Simulation summary

## CuGaSeS (space group I212121, no. 24)
r2SCAN's harmonic phonons results
zero-point correction to E_g from r2SCAN phonons, excluding lattice expansion: -42 meV
vibrational correction to E_g at 300 K and fixed lattice constants from r2SCAN lattice dynamics: -64 meV

## Rb2Ba(CO3)2 (space group R-3m, no. 166)
r2SCAN's harmonic phonons results
zero-point correction to E_g from r2SCAN phonons, excluding lattice expansion: -574 meV
vibrational correction to E_g at 300 K and fixed lattice constants from r2SCAN lattice dynamics: -806 meV

## LiNbO2 (space group P63/mmc)
r2SCAN's harmonic phonons results
zero-point correction to E_g from r2SCAN phonons, excluding lattice expansion: -254 meV
vibrational correction to E_g at 300 K and fixed lattice constants from r2SCAN lattice dynamics: -325 meV